formula & system & theory & remark & binding energy (positive if bound) relative to interstitial H 4.9 Å into the GaN (Fermi level at the CBM of GaN) [eV] \\
\hline
a Ga dangling bond (backed by three N) with added H near the interface of Si3N4 on the polar faces of GaN & 0.6 Å into the GaN from interface 1, the Ga face, (0001), of GaN against Si3N4 & HSE06 & one site in one model; a lower structure may be missing; the passivant doesn't stay bonded at the defect; the defect moves or rebonds away from this site; not checked against measurements & 2.81 \\